Computed values

1. amorphous SiO2 with a surface OH density of 4.1 nm⁻², surface O atom (bonded to Si, and to Al of the adsorbate; 0.4 Å below the adsorbate-free surface's top heavy atom) beside reacted Al(NMe2)3 (turned into C6H20AlN3 (with H2 from the slab, on O)), adsorbed at an areal density of 0.69/nm²: r²SCAN ΔSCF on r²SCAN+rVV10 geometries (remark: its lab check passed, but had no case like this; one small patch, and a learned potential made the glass; the surface is metastable, as it has a lower form; other products may be lower) EB(O 1s) (adsorbate-free surface E_vac = 0, calibrated to one experimental line) 537.30 eV, EB(O 1s) − EB(substrate O 1s) -0.91 eV, initial-state contribution to the O 1s core-level shift relative to the substrate peak -0.80 eV, final-state component of the O 1s CLS (referenced to the substrate line) -0.11 eV